Computed values

| Compound | Case | Functional | Remark | Binding energy of occupied level 10, counted from the highest, with levels of like energy grouped [eV] | Binding energy of occupied level 11, counted from the highest, with levels of like energy grouped [eV] | Binding energy of occupied level 12, counted from the highest, with levels of like energy grouped [eV] | Binding energy of occupied level 13, counted from the highest, with levels of like energy grouped [eV] |
|---|---|---|---|---|---|---|---|
| gaseous SH(OEt) | name: ethoxohydridosulfur | G0W0@ωB97X-D3(BJ)//ωB97X-D3(BJ) | not checked against measurements | 20.6 | 22.3 | 24.9 | 32.2 |
| gaseous CH3CHFCH3 | name: 2-fluoropropane | G0W0@ωB97X-D3(BJ)//ωB97X-D3(BJ) | not checked against measurements | 20.3 | 23.1 | 25.5 | 36.9 |